Calculated properties

compound  symmetry  system  functional  remark  result  expt.
Bi3InTe6  Pm  -  r2SCAN+rVV10  -  ΔH_f -0.29 eV per atom  -
Mg2BeSi3N6  Cc  -  r2SCAN  -  theoretical smallest valence-to-conduction band separation at the same k-point 5.17 eV  -
TlMgGaF6  Imma  -  G₀W₀@HSE06  -  lowest direct QP gap from one-shot GW starting from HSE06 9.55 eV; smallest vertical gap relative to the band gap E_g, both from HSE06-based G₀W₀ 0.01 eV  -
BeMn3O4  I-42m  -  HSE06  -  theoretical smallest valence-to-conduction band separation at the same k-point 2.67 eV; mass density 4.43 g/cc; ΔE vs. competing phases 62 meV atom⁻¹  -
Y8MnFe4Sc2GaO24  P21/c  -  r2SCAN  -  ΔH_f -3.12 eV per atom  -
MnFeO2(OH)  Pbca  -  r2SCAN+U+rVV10  -  ΔH_f -1.63 eV per atom  -
FeCo5Ga6  Immm  (1 1 2) surface  r2SCAN  -  specific surface energy 1.74 J m⁻²  -
SnSiO4  I41/amd  -  r2SCAN+rVV10  -  ΔH_f -2.38 eV per atom  -
RuTeS  Pca21  -  r2SCAN+rVV10  -  mass density 7.86 g/cc; ΔE vs. competing phases 76 meV atom⁻¹; cohesive energy E_c 4.59 eV per atom  -
Cu2TiO3(SeO3)  P-1  -  r2SCAN+rVV10  the magnetic order is undecided  maximum on-site magnetic moment 0.67 Bohr magnetons; spontaneous magnetization 0.19 T; energy by which FM order is favored over the best competing order 0.0 meV per magnetic atom  -
BiRuO3F  Cc  -  r2SCAN  -  B_0 88 GPa  -
Lu2Fe4GeSiC2  Amm2  double counting: fixed, bands: pbesol, kelvin: 300  PBEsol+DMFT at 300 K with a fixed double counting, paramagnetic  -  DMFT gap in the paramagnetic phase 0.0 eV; ratio of the DMFT effective mass to the band mass 2.09; Sommerfeld coefficient γ per formula unit from DMFT 68.7 mJ/(mol K²); maximum persistent local magnetic moment along one axis in the paramagnetic state (DMFT) 0.52 Bohr magnetons; largest instantaneous local magnetic moment along one axis from DMFT 1.84 Bohr magnetons  -
Mg5N2Te2  P4/mmm  -  r2SCAN+rVV10  -  net magnetization 0.00 μB/atom  -
Fe4In2O9  P-3c1  -  r2SCAN  -  volume per atom 10.9 Å³ per atom  -
Sn2Ge  C2/m  -  r2SCAN  -  shear modulus of elasticity 31 GPa; modulus of elasticity in tension 78 GPa  -
Ti3FeCo2N  Fd-3m  -  r2SCAN  -  mass density 6.52 g/cc; ΔE vs. competing phases 25 meV atom⁻¹; cohesive energy E_c 5.50 eV per atom; total density of states (TDOS) at E_F 0.50 per eV per atom  -
LaAg3Sb2  P4/nmm  -  r2SCAN+rVV10  -  mass density 8.38 g/cc; ΔE vs. competing phases 22 meV atom⁻¹; cohesive energy E_c 3.77 eV per atom; total density of states (TDOS) at E_F 0.18 per eV per atom  -
ErMnGa  Pnma  -  r2SCAN  -  volume per atom 19.8 Å³ per atom  -
LaMn2Ge2  I4/mmm  -  r2SCAN  -  shear modulus of elasticity 56 GPa; modulus of elasticity in tension 137 GPa  -
Fe3AsO6  Cm  -  r2SCAN+U  -  stabilisation energy of the lowest-energy order found (collinear or non-collinear) with respect to the candidate's own magnetic order 13.6 meV per magnetic atom; stabilisation energy of non-collinear magnetic order at fixed crystal structure 11.4 meV per magnetic atom; relative spin angle θ for the closest neighbors that are not collinear 143 °; energy gain of noncollinear order over the lowest collinear state 13.6 meV per magnetic atom; noncoplanar stabilization energy relative to the most stable coplanar or collinear spin configuration 0.0 meV per magnetic atom; energy of the FM state above the lowest magnetic order (collinear or noncollinear) 216 meV per magnetic atom  -
ScMnAu4  P4/mmm  -  r2SCAN  -  shear modulus of elasticity 41 GPa; modulus of elasticity in tension 110 GPa  -
barium yttrium oxide  Fd-3m  -  r2SCAN  -  ΔH_f -3.56 eV per atom  -
Sc2MoN3  C222  -  r2SCAN  -  maximal altermagnetic spin-splitting energy 0.28 eV; average altermagnetic spin splitting 0.040 eV; E(lowest non-altermagnetic order) − E(lowest altermagnetic order) 36.8 meV per magnetic atom  -
TlCu3Ti2Te5  Cmcm  -  r2SCAN  -  mass density 6.95 g/cc; ΔE vs. competing phases 117 meV atom⁻¹; cohesive energy E_c 3.55 eV per atom; total density of states (TDOS) at E_F 0.03 per eV per atom  -
Nb2MoTe4  Cm  -  r2SCAN+rVV10  the magnetic order is undecided  net magnetization 0.02 μB/atom  -
Fe3Pd5  Cmmm  -  r2SCAN  -  ΔH_f -0.13 eV per atom  -
YRu3P4  Pc  -  r2SCAN+rVV10  -  volume per atom 15.8 Å³ per atom  -
Hg3Cd4Te6I2  P3m1  -  r2SCAN+rVV10  -  volume per atom 35.5 Å³ per atom  -
V2O5  P4/nmm  -  r2SCAN+rVV10  -  B_0 63 GPa  V2O5 (Pmmn): bulk modulus 50 GPa
InAsSe3  Fdd2  -  r2SCAN+rVV10  -  ΔH_f -0.41 eV per atom  -
W3CrPt8  Pmmm  double counting: fixed, bands: r2scan, kelvin: 600  r2SCAN+DMFT at 600 K with a fixed double counting, paramagnetic  -  DMFT gap in the paramagnetic phase 0.0 eV; long-lived local magnetic moment (DMFT) 2.75 Bohr magnetons; DMFT local moment μ_loc (instantaneous) 3.22 Bohr magnetons  -
Y7B3  Cmcm  -  r2SCAN  -  maximum on-site magnetic moment 0.08 Bohr magnetons; spontaneous magnetization 0.00 T; spin polarization ratio at the Fermi energy (absolute value) 0.00 %; energy by which FM order is favored over the best competing order -48 meV per magnetic atom  -